DFT results

## Ni₂Al₅ (P6₃/mmc), Nᵢ⁰ center, 28-atom cell
DFT-LDA results
density of electronic states g(E) within roughly 0.4 eV on either side of the Fermi level: 0.336 states/eV per atom

## CaNi₂P₂ (I4/mmm)
DFT (PBEsol) results
density of electronic states g(E) within roughly 0.4 eV on either side of the Fermi level: 0.470 states/eV per atom

## Th4AsP3Te4 (I-42m)
r2SCAN+SOC results
remark: doubtful
density of electronic states g(E) within roughly 0.4 eV on either side of the Fermi level: 0.235 states/eV per atom

## Ta2Nb3CN4 (Cm)
PW91 results
density of electronic states g(E) within roughly 0.4 eV on either side of the Fermi level: 0.296 states/eV per atom

## Te₃Se₅ (Pm3̄m)
WC results
density of electronic states g(E) within roughly 0.4 eV on either side of the Fermi level: 0.546 states/eV per atom

## TaSiAs (P4/nmm), Ge_Si center, under +1% of biaxial strain in the (001) plane, 1 in 8
r2SCAN meta-GGA results
density of electronic states g(E) within roughly 0.4 eV on either side of the Fermi level: 0.230 states/eV per atom

## In2GaTe3 (P-3m1)
DFT (PBE) results
density of electronic states g(E) within roughly 0.4 eV on either side of the Fermi level: 0.450 states/eV per atom

## W₂MoSi₆ (Fmmm), V_Si⁰ center (next to 3 Mo, 5 Si and 2 W), 27-atom cell
DFT (PBEsol) results
density of electronic states g(E) within roughly 0.4 eV on either side of the Fermi level: 0.350 states/eV per atom

## Nb₃Ti₅Si₈ (Cmmm), V_Ti⁰ center (site 3 of 3), 32-atom cell
DFT (PBE) results
density of electronic states g(E) within roughly 0.4 eV on either side of the Fermi level: 0.662 states/eV per atom

## Pd₂GeSi (Pmn2₁), In_Ge center, 12.5% In
r2SCAN meta-GGA results
density of electronic states g(E) within roughly 0.4 eV on either side of the Fermi level: 0.258 states/eV per atom

## W4Ge3Si5 (Pm)
DFT (PBE) results
density of electronic states g(E) within roughly 0.4 eV on either side of the Fermi level: 0.174 states/eV per atom

## AlBAsSb (R3m), V_As⁰ center, 28-atom cell
rSCAN results
density of electronic states g(E) within roughly 0.4 eV on either side of the Fermi level: 0.151 states/eV per atom

## Hf₃ZrCN₃ (Pmm2), Bᵢ⁰ center, 32-atom cell
DFT (PBEsol) results
density of electronic states g(E) within roughly 0.4 eV on either side of the Fermi level: 0.229 states/eV per atom

## Hf₂TiCN₂ (P3m1), F_C center, 1 in 4
r2SCAN meta-GGA results
density of electronic states g(E) within roughly 0.4 eV on either side of the Fermi level: 0.327 states/eV per atom

## GeSi7 (R3), neutral Ge vacancy, 32-atom cell
DFT-LDA results
density of electronic states g(E) within roughly 0.4 eV on either side of the Fermi level: 0.183 states/eV per atom

## RhO2 (P42/mnm)
r2SCAN meta-GGA results
density of electronic states g(E) within roughly 0.4 eV on either side of the Fermi level: 0.582 states/eV per atom